low-density a-InGaZnO<sub>4</sub> model with ρ = 5.24 g·cm⁻³, O atom (bonded to 2 Ga and 1 Zn; 2.83 Å from the defect) at an O vacancy holding one H (charge -1; as H on metal; the missing O was bonded to 2 Ga and 1 Zn; nearest metals Ga at 1.8 Å, Ga at 1.9 Å, Zn at 2.4 Å, Zn at 3.1 Å and Zn at 3.3 Å) / LAK on r2SCAN geometries (remark: such values missed their lab check; a learned potential made the glass; metals trap two of the electrons, and in HSE06 such forms are almost never as stable as charge +1) / ¹⁷O NMR quadrupolar coupling parameter C_Q 4.22 MHz